Calculated properties

| Formula | System | Functional | Remark | lg of the uptake rate on TiN(100) relative to that on Si3N4, at 150 °C | lg of the uptake rate on TiN(100) relative to that on Si3N4, at 250 °C | lg of the uptake rate on TiN(100) relative to that on Si3N4, at 350 °C |
|---|---|---|---|---|---|---|
| bare TiN(100) versus amorphous Si3N4 with 4.3 NH2 and 4.3 NH per nm² | initial uptake of RuO4 after the inhibitor pivalic acid (100 Pa; a full layer wherever it stays), precursor at 10 Pa | transition-state theory on rev-vdW-DF2//r2SCAN+rVV10 (no better than guessing on published processes) | this method missed its lab check on sticking probabilities; first steps on ideal surfaces, not a film's selectivity; one patch of a glass that a learned potential made; the slab has a lower form; this approach missed its lab check on selectivity; uptake on Si3N4 is rough; uptake on TiN(100) is rough | 2.3 | 1.7 | 1.0 |